Formula, Symmetry, Case, Method, Remark, Calculated electronic band gap [eV], measured
C6 Ta5 W1, Cmmm, uniaxial [001] strain of -1.5%, LDA, -, 0.00, -
Mg2 Mn1 O6 Ti1, P4/mmm, -, LDA, not the ground state, 0.00, -
GaAlAs2, P3m1, -, PBE, -, 0.59, -
wurtzite BeTe, -, ε_biax = -0.75% in the (0001) plane, PBEsol, -, 2.16, "unstrained BeTe (zinc blende, F-43m): band gap 2.8 eV (300 K, indirect, optical reflection)"
Ba1 Ca2 S3, P-3m1, at the lattice parameters of BaSr2S3, PBE0@PBE, -, 3.97, -
Hf1 O4 Sn1, P-4m2, -, HSE06+D3(BJ), -, 3.36, -
ordered Hg0.5Zn0.5Te, R-3m, at the lattice parameters of CdZnTe2, PBE, -, 0.00, -
Au1 Pd3, Pm-3m, at the lattice parameters of AuCu3, r2SCAN, -, 0.00, -